According to PBE, V_Ag⁰ in CuAl2-type In₂Ag (in the silver-rich limit, using a cell of 24 atoms) has a formation energy of 0.30 eV.
According to PBEsol, the (110) surface of GeSiO4 (I41md) (4.3 Å film) has an ionization potential of 8.69 eV.
At the PBE level, the rhombohedral ordered Mg₀.₅Zn₀.₅O (112̄0) surface (No. 160) (d_slab = 6.5 Å) (remark: doubtful: it includes the strain energy of another functional's geometry) shows a surface energy of 1.13 J/m2.
According to PBE, the rock-salt KF (001) surface (d_slab = 10.8 Å) has an ionization potential of 5.98 eV. Experimentally, KF (Fm-3m) has an ionisation energy of 10.44 eV (photoelectric threshold).
At the MEAM (force field) level, the alpha-Ti (0001) surface (d_slab = 6.9 Å) shows a surface energy of 2.14 J/m2. Experimentally, Ti (P63/mmc) has a mean surface energy of 1.7 J/m².
At the PBEsol level, Ga_Sn (site 3 of 3) in trigonal Sn₃In₃Au₂Ni₂ (No. 156) (dopant: Ga, 16.7%) shows a lattice constant a of 4.241 Å, a mean distance from the doped site to its 9 nearest neighbours of 2.849 Å and a change in volume per atom of -1.186 %.
At the PET-OMat-S (machine-learned potential) level, monoclinic Ni₄ReMo (No. 12) (remark: without LO-TO splitting) shows a highest zone-center phonon of 274 cm-1.
According to PBEsol, tetragonal NbVO₄ (No. 119) has a lattice constant a of 3.859 Å, a lattice constant c of 9.629 Å, a density of 4.813 g/cm³, a mean distance to the nearest neighbour of 1.970 Å and a shortest distance between two atoms of 1.969 Å.
According to PET-OMat-S (machine-learned potential), the (001) surface of Fe2TeO6 (P42/mnm) (9.0 Å film) (remark: not the ground state) has a surface energy of 1.25 J/m2.
According to r2SCAN, a sheet of Sb2SeSTe (P2/m) (3 layers) has an electron affinity of 4.71 eV.
At the RPBE level, tetragonal InAgCs₂Br₂Cl₄ (No. 139) (remark: doubtful: the cell and its end members may not have kept one structure) shows an energy of mixing from Cs2AgInBr6 and Cs2AgInCl6 in the Fm-3m structure of 5.227 meV/atom.
According to PBE, Sn_Ga in hexagonal Ga₂Y (No. 191) (dopant: Sn, 6.25%) has a lattice constant a of 4.263 Å, a lattice constant c of 4.115 Å, a mean distance from the doped site to its 3 nearest neighbours of 2.584 Å and a change in volume per atom of 1.495 %.